DFT results

SnCdS2 (P-6m2) by rev-vdW-DF2 → density 4.053 g/cm³, mean distance to the nearest neighbour 2.556 Å, lattice constant a 4.107 Å, lattice constant c 16.57 Å, mean distance from the Cd site to its 3 nearest neighbours 2.417 Å
In₄Ga₂NAs₅ (C2, monoclinic) by PBEsol → density 5.755 g/cm³, mean distance to the nearest neighbour 2.369 Å, lattice constant a 5.752 Å, lattice constant b 17.22 Å, lattice constant c 5.752 Å, β of the conventional cell 90.35 °